We ran r2SCAN with a full core hole on an O atom (neighbours Ga at 1.86 Å (which has 4 O), Zn at 1.94 Å (4 O), In at 2.32 Å (6 O), In at 2.40 Å (6 O)) in low-density amorphous InGaZnO4 (5.53 g/cm³) (quenched structure 4, no defects, broadening of 1 eV, energy axis shifted so the ZnO peak matches experiment) (remark: such values missed their lab check; a learned potential made the glass) and found that its O K-edge absorption threshold (taken at a cross-section of 0.25 Mb) is 532.15 eV, its E_centroid (O K-edge XAS, 528–548 eV) is 538.60 eV, its 1st peak energy in O K-XANES (of 3 peaks) is 533.8 eV, its energy of the 2nd of 3 peaks in the O K-edge XANES is 536.8 eV and its O K-edge XANES peak position (peak 3 of 3) is 545.8 eV.